r²SCAN run on Mo solute at the (202̄1)[12̄10] symmetrical tilt grain boundary in hcp Ru, solute concentration at the boundary of 1 atom/0.72 nm² (remark: not checked against measurements; the host has moments that may be an artifact) finished: free-surface segregation energy from a substitutional site in bulk Ru (negative if bound) (solute at its most stable site on either fracture surface) = -0.39 eV